An O atom (bonded to 1 Ga and 3 Zn; 2.55 Å from the defect) at an O vacancy with one H 2.1 Å away (charge -1; as H on metal; the missing O was bonded to 1 Ga and 3 Zn; the metals nearest to the vacant site are Ga at 1.5 Å, Zn at 1.7 Å, Zn at 1.8 Å, Zn at 2.0 Å and Zn at 3.3 Å) in amorphous In-Ga-Zn oxide (In:Ga:Zn = 1:1:2) was studied in LAK on r²SCAN geometries (remark: such values missed their lab check; a learned potential made the glass; it may ionize in a larger cell; metals trap two of the electrons, and in HSE06 such forms are almost never as stable as charge +1), where its oxygen-17 quadrupolar coupling C_Q equals -2.69 MHz.

The band of the O-H stretch of hydrogen-bonded OH bonded to two Zr (one mode per cell) at the reacting site after the step O-H* + HfCl4 → O-HfCl3* + HCl on hydroxylated (001)-oriented monoclinic ZrO2 surface with 7.5 × 10¹⁴ bridging OH/cm² (1.1 nm² per periodic cell) was studied in r²SCAN+rVV10 (remark: such values missed their lab check in r2SCAN+rVV10; the product may have lower forms; rough for a hydrogen-bonded group), where its 0→1 transition wavenumber (Morse oscillator estimate) equals 2997 cm^-1.

Within HSE, a silicon–silicon defect pair (Si_Al–Si_Al) in theta-Al2O3 (charge -1, spin 1/2, on the Al site with 4 O at a mean 1.77 Å and the Al site with 6 O at a mean 1.93 Å, about Cs symmetry, nucleus: Al with 6 O at 1.82 to 2.05 Å, 4.78 Å from the atom with the most spin) (remark: this charge is never the stable one) is found to have a quadrupole coupling constant C_Q(²⁷Al) of 5.08 MHz, a nuclear quadrupole coupling asymmetry η of 0.79, a spin-up minus spin-down electron count in the atom's Voronoi cell of 0.008 electrons, a spin-up minus spin-down s occupation in the atom's PAW sphere of 0.004 electrons, a p contribution to the site's PAW-sphere spin magnetisation of 0.003 electrons and a d-projected spin magnetization within the atom's PAW sphere of 0.001 electrons.

A silver dopant on an indium site in bixbyite In2O3 (In sublattice position coordinated by 6 O atoms, mean separation 2.19 Å, total spin magnetization 0 μB (charge state 0), 1 μB (charge state -1)) was studied in r²SCAN + one-dimensional multiphonon theory with HSE06 coupling (remark: the host also self-traps holes; other routes probably dominate; such values missed their lab check badly, and real capture can be far faster), where its hole capture cross-section σ_p at room temperature via direct multiphonon emission, defect charge q = -1 before capture equals 6e-16 cm².

A calcium–hydrogen defect pair (Ca_Ga–H_i) in beta-Ga2O3 (charge +1, spin 1/2, on the Ga site with 6 O at a mean 2.00 Å, about C1 symmetry, nucleus: O with 2 Ga at 1.90 to 2.07 Å and 1 Ca at 2.31 Å, with the most spin) was studied in HSE, where its Fermi contact hyperfine coupling a_iso of ¹⁷O equals -55.8 MHz, its anisotropic ¹⁷O hyperfine coupling constant b (A∥ = a + 2b) equals -126 MHz, its nuclear quadrupole coupling constant of ¹⁷O equals -14.1 MHz, its nuclear quadrupole coupling asymmetry η equals 0.55, its spin-up minus spin-down electron count in the atom's Voronoi cell equals 0.848 electrons and its spin-up minus spin-down s occupation in the atom's PAW sphere equals 0.013 electrons.

Within r²SCAN+rVV10, the reaction HCl(g) → Cl(surface) + 1/2 H2(g) on rearranged form of bare β-Si3N4(0001), after adsorbing 2.7 Cl per nm² (1.50 nm² cell) (remark: not checked against measurements; a rebuilt layer, which a real surface needn't reach; its edge-sharing tetrahedra may be unusually reactive) is found to have a coverage-averaged reaction energy, 0 → this coverage of -1.39 eV.

Within r²SCAN, the recoil ejection of ZnCl from the surface of (10-10) facet of wurtzite-structure ZnO, bare before replacement of O by 2 Cl at 4.5 nm⁻² (ZnCl (bridging ligands included) kicked normal to and out of the surface, 1 Zn-O, 2 Zn-Cl and 1 Cl-Zn bonds to the surface, Zn lying 1.23 Å below the top atom, 1.34 nm² lateral cell, 0 K) is found to have a pre-kick Zn-O surface-attachment bond length of 1.94 Å, a mean zinc-chlorine bond length to the surface before the kick of 2.35 Å, a pre-kick Cl-Zn surface-attachment bond length of 2.36 Å, an initial Zn-Cl bond length within the group of 2.21 Å, a summed Bader atomic charges of the moiety before the momentum kick of 0.60 e and a Bader charge on the kicked Zn atom before the kick of 1.19 e.

a zero-bias MIM junction of FE Hf0.5Zr0.5O2(001) (Pca2_1) with Mo(111) on both sides (MFM stack with abrupt interfaces, single-domain ordered-alloy FE of 8 cation layers, BCC molybdenum strained to the FE lattice, P counted from nonpolar cubic fluorite) was studied in PBEsol on r²SCAN+rVV10 geometries (remark: the same calculation in r2SCAN+rVV10 missed its lab check; the electrode is strained by up to 6.3%; an electrode reconstructed; includes any change in the interface's bonding), where its Φ_n(P away from electrode) − Φ_n(P toward electrode) equals -1.02 eV.